According to optB88-vdW, Co1 Ni2 Ru1 Si8 (P4mm) has a density of electronic states g(E) within roughly 0.4 eV on either side of the Fermi level of 0.297 states/eV per atom.